{"formula": "bare (110) face of NiAl", "case": "surface Ni atom (bonded to 6 Al and 3 Ni, and to O of the adsorbate; 0.2 Å below the adsorbate-free surface's top heavy atom) beside intact adsorbed SO2, areal coverage of 1.08 per square nanometer", "xc": "r2SCAN ΔSCF on r2SCAN+rVV10 geometries", "remark": "its lab check passed, but had no case like this", "EB(Ni 2p3/2) (EF = 0, calibrated to one experimental line) [eV]": 852.27, "Ni 2p3/2 CLS relative to the substrate component [eV]": -0.61, "initial-state term of ΔEB(Ni 2p3/2) relative to the substrate line [eV]": -0.61, "screening component of the substrate-referenced nickel 2p3/2 binding-energy shift [eV]": 0.00}